A Co-on-Ti substitution in rutile TiO2 (P4_2/mnm) (charge 0, spin 1/2, about C1 symmetry, nucleus: Co with 6 O at 1.85 to 1.91 Å, part of the defect and with the most spin) was studied in r2SCAN on HSE06 geometries (remark: transition-metal guests' couplings missed their lab check; a lower, rearranged state exists; the orbital term is left out, and may be large; in a test radical the isotropic part was over 25% off the all-electron value), where its ⁵⁹Co isotropic hyperfine parameter a equals -103 MHz and its b(⁵⁹Co) (defined by A∥ = a + 2b) equals -87.0 MHz.
Within PBEsol on HSE06 geometries, Co on La's site in hexagonal La2O3 (P-3m1) (charge 0, spin 2, about Cs symmetry, nucleus: Co with 4 O at 1.83 to 1.95 Å, part of the defect and with the most spin) (remark: transition-metal guests' couplings missed their lab check; the orbital term is left out, and may be large) is found to have a ⁵⁹Co isotropic hyperfine parameter a of -72.0 MHz and a b(⁵⁹Co) (defined by A∥ = a + 2b) of 39.7 MHz.